Simulation summary

| compound | symmetry | system | theory | remark | result |
|---|---|---|---|---|---|
| ordered CdS0.25Se0.25Te0.5 | Pmm2, orthorhombic | - | DFT-PBEsol | - | min. optical phonon freq. at Γ (imag. as negative) -36.67 cm⁻¹ |
| Mn2RuC6P6 | P-31m, trigonal | - | DFT-PBEsol | not the ground state | min. optical phonon freq. at Γ (imag. as negative) 23.46 cm⁻¹ |
| Sc3Zr intermetallic | Pm-3m, cubic | - | SOGGA | - | min. optical phonon freq. at Γ (imag. as negative) 144.4 cm⁻¹ |
| Zn2PN3 | Cmc21 | -1% uniaxial strain along [100] | DFT-r2SCAN | - | min. optical phonon freq. at Γ (imag. as negative) 130.8 cm⁻¹; average electronic part of the relative permittivity 5.018; orientationally averaged refractive index in the long-wavelength limit 2.240 |
| chromium monoboride | Cmcm, orthorhombic | +1.2% [100]/[010] shear strain | SevenNet-l3i5 (machine-learned potential) | - | min. optical phonon freq. at Γ (imag. as negative) 194.5 cm⁻¹ |
| lanthanum indium oxide | P63/mmc, hexagonal | ε_[11-20] = -2%, uniaxial | DFT-r2SCAN | - | min. optical phonon freq. at Γ (imag. as negative) 69.32 cm⁻¹; average electronic part of the relative permittivity 4.175; orientationally averaged refractive index in the long-wavelength limit 2.043 |
| ordered Cd0.2Hg0.4Zn0.4Se | Imm2, orthorhombic | - | PET-OMAD-S (machine-learned potential) | - | min. optical phonon freq. at Γ (imag. as negative) 16.10 cm⁻¹; isotropic average of the lattice thermal conductivity tensor at 300 K 0.845 W m-1 K-1; Tr(κ_L)/3 at 300 K with zero isotopic mass variance 0.858 W m-1 K-1 |
| ordered AlAs0.2Sb0.8 | R3m, rhombohedral | - | PET-MAD-S 1.6 (machine-learned potential) | - | min. optical phonon freq. at Γ (imag. as negative) 38.36 cm⁻¹ |
| TaPt3 intermetallic | Pm-3m, cubic | - | rev-vdW-DF2 | - | min. optical phonon freq. at Γ (imag. as negative) 100.3 cm⁻¹ |
| Ga7P2AsSb4 | R3m, rhombohedral | - | DFT-r2SCAN | - | min. optical phonon freq. at Γ (imag. as negative) 31.01 cm⁻¹; isotropic average of the lattice thermal conductivity tensor at 300 K 18.25 W m-1 K-1; in-plane (⊥ c) lattice thermal conductivity at 300 K 19.61 W m-1 K-1; Tr(κ_L)/3 at 300 K with zero isotopic mass variance 18.63 W m-1 K-1 |
| La4Pd2Zn3Ag3 | Fmm2 | - | DFT-PBEsol | - | min. optical phonon freq. at Γ (imag. as negative) -28.08 cm⁻¹ |
| Y3PdAg2 intermetallic | P4/mmm, tetragonal | - | PET-MAD-S 1.6 (machine-learned potential) | - | min. optical phonon freq. at Γ (imag. as negative) 55.51 cm⁻¹ |
| Ga4AlN4As | I-4m2, tetragonal | - | SevenNet-0 (machine-learned potential) | doubtful: it relaxed to a cell whose proportions differ from the given one's by over 8% | min. optical phonon freq. at Γ (imag. as negative) 62.11 cm⁻¹ |
| KNaTeBr6 | P312 | +0.5% uniaxial strain along [11-20] | DFT-r2SCAN | - | min. optical phonon freq. at Γ (imag. as negative) 10.10 cm⁻¹; average electronic part of the relative permittivity 3.345; orientationally averaged refractive index in the long-wavelength limit 1.829 |
| Ir2PdGa3 intermetallic | P4/mmm, tetragonal | +4.5% [100]/[001] shear strain | DFT-HSE06 | - | min. optical phonon freq. at Γ (imag. as negative) 36.59 cm⁻¹ |
| lead germanide (PbGe2) | I41/amd, tetragonal | - | DFT-PBEsol | metallic, and in good metals electrons carry most of the heat; the lattice part leaves out scattering by electrons, so may be too high | min. optical phonon freq. at Γ (imag. as negative) 31.57 cm⁻¹; isotropic average of the lattice thermal conductivity tensor at 300 K 8.023 W m-1 K-1; in-plane (⊥ c) lattice thermal conductivity at 300 K 8.631 W m-1 K-1; Tr(κ_L)/3 at 300 K with zero isotopic mass variance 8.182 W m-1 K-1 |